DFT results

Within DFT-PBEsol, polar Pca2₁ HfO2 with cation-site fractions of 3.12% Al and 3.12% Ta (stress-free, one quasi-random Hf30AlTaO64 cell, single domain, axis 1 the long one and 3 along the polarization as counted from fluorite) (remark: not checked against measurements) is found to have an elastic constant C11 of 368 GPa, an elastic constant C22 of 392 GPa, an elastic constant C33 of 389 GPa, an elastic constant C23 of 129 GPa, an elastic constant C13 of 110 GPa and an elastic constant C12 of 141 GPa. an 8-layer stack of MoS2 in AbA BcB CaC AbA BcB CaC AbA BcB stacking (sites lettered from the bottom, anions in capitals) was studied in DFT (LDA) (remark: not checked against measurements), where its valence band maximum relative to the vacuum above equals -5.535 eV and its conduction band minimum relative to the vacuum above equals -5.054 eV. Within HSE06-D3(BJ)//r²SCAN+rVV10, SiCl4 adsorbed on a-SiO2 slab with 4.1 surface OH per nm² (1.45 nm² cell) (remark: not checked against measurements; one patch of a glass that a learned potential made; the reference surface relaxed to a lower form; the slab has a lower form) is found to have a molecular adsorption energy (negative if bound) of -0.75 eV. An ordered monolayer of the phosphonic acid C12H27O3P (R-PO(OH)2 → RPO3H* + ½ H2, R = dodecyl) on bare W(110) (4.04 molecules per nm², 2 per cell) was studied in BEEF-vdW on rev-vdW-DF2 geometries (remark: this kind of calculation missed its lab check; such changes were mostly too negative), where its change in work function on coating equals -2.76 eV. A Ta atom (in C8H24N4Ta; bonded to 4 N, and to 2 O of the surface) of reacted Ta(NMe2)5 (split into C8H24N4Ta (on Mo and O) and C2H6N (on Mo)) on Mo(110), with half a layer of O in threefold hollows (2×1) (coverage 0.89 per nm²) was studied in r²SCAN on r²SCAN+rVV10 geometries (remark: other products may be lower), where its Bader charge of Ta (ground state) equals 2.60 e, its Bader charge of Ta (with the core hole, counting its charge) equals 2.21 e and its adsorbate's gain of Bader electrons with the core hole (which overstates the charge transfer) equals 0.98. A nickel atom occupying a titanium lattice site in cubic perovskite STO was studied in r²SCAN with HSE06 band edges (remark: such peaks were too low in GaN; this method missed its lab check on levels), where its emission peak if radiative (electron capture at charge 0) equals 0.91 eV. Σ5 (210)[001] symmetric tilt grain boundary of Cu3Au-type Al3Sc with substitutional Mo on Al sites (2.68 solute atoms per nm²) was studied in r²SCAN + Landauer transport (remark: this method missed its lab check on pure metals' clean boundaries; may not be converged), where its specific resistance added to the clean boundary's equals 1.23 fΩ m², its specific resistance equals 2.76 fΩ m², its mean electron reflection probability equals 61.4 % and its Landauer conductance per area equals 0.2222 ×10¹⁵ S/m². Within r²SCAN with HSE06 band edges, a silicon atom occupying an oxygen lattice site in tetragonal PTO [P4mm, no. 99] (on the 1b site with 1 Ti neighbours at a mean 1.76 Å, in the growth that favours it most, with chemical potentials relative to the elements of -3.77 eV for Si and -2.69 eV for O) (remark: not checked against measurements) is found to have a formation energy with Fermi level at valence band top (charge +4) of -0.28 eV, a formation energy with Fermi level at valence band top (charge +3) of 1.82 eV, a formation energy with Fermi level at valence band top (charge 0) of 9.05 eV, a formation energy with Fermi level at valence band top (charge -1) of 11.21 eV and a formation energy with Fermi level at valence band top (charge -2) of 13.33 eV.